Calculated properties

Al2IrO6 (P321), neutral O vacancy
functional: r²SCAN
net magnetic moment of the vacancy supercell relative to the pristine supercell: 1.03 Bohr magnetons

Ba2TiO4 (I4/mmm), neutral O vacancy
functional: r²SCAN
remark: unsure
net magnetic moment of the vacancy supercell relative to the pristine supercell: 0.00 Bohr magnetons

La2MgRh4Ge3 (P-4m2)
functional: r²SCAN
net spin moment: 0.00 μB/atom

InSbSe3 (001) (Pnma)
functional: the study of adsorption in HSE06 (starting from r2SCAN+rVV10's structures)
remark: at this coverage
H adsorption energy (HSE06): 1.13 eV

LaAlH6 (R-3m)
functional: r²SCAN
theoretical Eg (direct): 3.51 eV

CdZnO2 (R-3m)
functional: r²SCAN
bulk modulus B: 168 GPa

YInN2 (Pna2_1)
functional: HSE06
ΔHf: -0.76 eV/atom

La2OSeF2 (R-3m), neutral La vacancy defect
functional: r²SCAN
net magnetic moment of the vacancy supercell relative to the pristine supercell: 1.86 Bohr magnetons

Tb4P3S (I4/mmm)
functional: r2SCAN+rVV10
atomic volume: 22.4 Å^3/atom

MgIrIn (010) (Pmmm)
functional: r²SCAN
work function Φ: 3.61 eV

CaMg12Cd3Te16 (I-43m), (211) surface
functional: r²SCAN
surface formation energy: 0.53 J m-2

calcium ferrite-type CaAl2O4 (110) (Pnma)
functional: r²SCAN
surface formation energy: 1.70 J m-2

BaCuScTe3 (Cmcm)
functional: r2SCAN+rVV10
ρ_calc: 6.01 g/cm³
signed distance to the hull of all other phases (positive above): -28 meV atom⁻¹
E_coh: 4.38 eV/atom

spinel magnesium indate
functional: r²SCAN
net spin moment: 0.00 μB/atom

Tl5Pb (Cmmm)
functional: r²SCAN
atomic volume: 30.2 Å^3/atom

LiBe7Sn8As16 (I-4)
functional: r2SCANh
theoretical band gap: 0.00 eV